With r2SCAN, we obtain for the Au$_{\mathrm{Mo}}$ defect in beta-molybdenum digermanide (space group I4/mmm) (1 out of 16) a mean density of states in a window of roughly ±0.4 eV centred on E$_{F}$ of 0.210 states/eV per atom.

With WC, we obtain for the Rh$_{\mathrm{Au}}$ defect in face-centered cubic gold (1 out of 27) (remark: doubtful) a mean density of states in a window of roughly ±0.4 eV centred on E$_{F}$ of 0.314 states/eV per atom.